Calculated properties

Task: estimate the r2SCAN+rVV10//rev-vdW-DF2 result for breakdown of Pt(C2H5)F5 already adsorbed on platinum (111) into PtF5* and C2H5* (remark: the same calculation in rev-vdW-DF2 missed its lab check; only an estimate, as no saddle converged).
Answer: activation energy (Ea) relative to the adsorbed reactant state 1.83 eV

Task: estimate the HSE06 result for N on As's site next to interstitial H in zinc-blende GaAs (F-43m) (net spin 1 μB at charge 0 and 0 μB at charge -1, in a metastable form at charge -1) (remark: such barriers missed their lab check, and real ones can be far lower).
Answer: classical electron-capture energy barrier from the crossing of the configuration-coordinate curves, initial charge 0 0.07 eV, Marcus electron-capture barrier, q = 0 0.07 eV and non-radiative hole-capture barrier by Marcus theory, starting from charge state -1 0.90 eV

Task: estimate the r2SCAN+rVV10//rev-vdW-DF2 result for cyclo[CH2CH2CH2CH2CH2CH2CHCH] adsorbed on Rh(100) (remark: the same calculation in rev-vdW-DF2 missed its lab check).
Answer: surface binding energy of the adsorbate, Eb (negative if bound) -2.27 eV and E_form using CH4 gas and H2 gas as references 5.47 eV

Task: estimate the r2SCAN on r2SCAN+rVV10 geometries result for an O atom (in C5H7O2; bonded to C, and to Ga of the surface; accepting an H bond from O) of reacted acetylacetone (enol) (split into C5H7O2 (on Ga) and H (on O)) on hydroxylated β-Ga2O3(010) surface with 5.8 terminal and 5.8 bridging OH groups per nm² (surface coverage 0.73 nm⁻²) (remark: other products may be lower).
Answer: Bader effective charge of oxygen in the ground state -1.25 e, QTAIM charge of O in the presence of the core hole, including the hole's charge -0.75 e and increase in the adsorbate's Bader electron population with the core hole (an overestimate of the charge transfer) 0.17

Task: estimate the rev-vdW-DF2 result for an ordered monolayer of C6H6O (R-OH → RO* + H*, R = phenyl, H* on a surface anion) on bare rutile TiO2(110) (2.61 molecules per nm², 1 per cell) (remark: sensitive to the slab's thickness).
Answer: average number of bonds formed with the substrate 1 per molecule and O(molecule)–Ti(surface) bond length 1.85 Å

Task: estimate the HSE06 on r2SCAN geometries result for a Ga atom (bonded to 4 O at 1.82 to 1.87 Å) (the lower in coupling of 2 such) in amorphous In-Ga-Zn oxide (In:Ga:Zn = 3:2:1) (defect-free, quenched sample 4) (remark: such values missed their lab check; a learned potential made the glass).
Answer: ⁷¹Ga quadrupole coupling constant (C_Q) -11.3 MHz

Task: estimate the HSE06 result for a hydrogen interstitial neighboring a vacancy on the silicon sublattice in quartz (silicon dioxide) (P3221, No. 154) (minimum-energy configuration at every charge state) (remark: depends on the cell's size; not checked against measurements).
Answer: variation in defect formation energy with Fermi level at the top of the valence band, charge state -1, isotropic volume change of -1.5% -143 meV, variation in defect formation energy with Fermi level at the top of the valence band, charge state -1, isotropic volume change of +1.5% 159 meV, ΔE_form (-2% biaxial strain, (001) plane, q = -1, EF at VBM) -181 meV, ΔE_form (+2% biaxial strain, (001) plane, q = -1, EF at VBM) 305 meV, formation enthalpy change of the defect in charge state -1 with uniaxial loading along [100] to -1% strain, preferred orientation, Fermi energy at the valence-band edge -84 meV and formation enthalpy change of the defect in charge state -1 with uniaxial loading along [100] to +1% strain, preferred orientation, Fermi energy at the valence-band edge -12 meV

Task: estimate the RPBE//rev-vdW-DF2 result for an adsorbed F atom on Si-terminated tetragonal WSi2(112) in the presence of preadsorbed O (4.8 atoms nm⁻²) (surface cell area 1.24 nm²) (remark: the same calculation in rev-vdW-DF2 missed its lab check on clean surfaces; the surface itself rearranges).
Answer: surface binding energy of the adsorbate, Eb (negative if bound) -5.35 eV and coverage-induced change in adsorption energy from the clean surface (positive if weaker) -0.08 eV

Q: What does HSE06 on r2SCAN geometries give for a Ga atom (with a share of the trapped electrons; neighbours O at 1.91, 1.94, 1.96 and 2.05 Å; nearest metal Zn at 2.59 Å; 1.55 Å from the defect) at an O vacancy (charge 0; the missing O was bonded to 2 Ga and 1 Zn; nearest metals Zn at 1.5 Å, Ga at 1.6 Å, Ga at 1.8 Å, Ga at 3.1 Å and Ga at 3.3 Å) in amorphous Ga-Zn oxide (Ga:Zn = 2:1) (remark: such values missed their lab check; a learned potential made the glass; the sign means little, as η is near 1)?
A: The ⁷¹Ga quadrupole coupling constant (C_Q) is -11.4 MHz and the η (EFG) is 0.91.

Q: What does r2SCAN give for the recoil ejection of SiH from the surface of (0001)-oriented 4H-SiC surface bearing one H per top Si atom (whole SiH group kicked along the outward surface normal, 3 Si–C bonds to the surface, group's Si atom 1.49 Å below the topmost atom, 0.98 nm² cell, 0 K) (remark: Bader's method divides the host's own bonds unreliably)?
A: The atoms-in-molecules (AIM) charge on the kicked Si before the impulse is 2.69 e and the mean Bader charge on the bonded C neighbors before the kick is -2.73 e.

Task: estimate the LC-ωPBE-D3(BJ)/SMD//B3LYP-D4 with no outer waters and a literature proton hydration energy result for the aqueous-phase deprotonation step [Sn(C2H3O2)(OH)3(H2O)2] → [Sn(C2H3O2)(OH)4(H2O)]⁻ + H⁺ (ligand, in any protonation state: acetate) (remark: the same calculation in ωB97M-V/SMD missed its lab check; the method's mean absolute error on like measurements is 4.1 log units).
Answer: dissociation constant (pKa, 25 °C) 4.9

Q: What does LC-ωPBE-D3(BJ)/SMD//B3LYP-D4 give for Ge-N scission by OH⁻ at an oxidized Ge nitride surface (aqueous, cluster model GeF3-NH2) (with 3 extra explicit water molecules and 1 M etchant, via an associative route other than the lowest route identified) (remark: this method missed its lab check)?
A: The Gibbs free energy barrier at 25 °C (largest rise from the reactants or any preceding minimum) is 51.6 kJ/mol.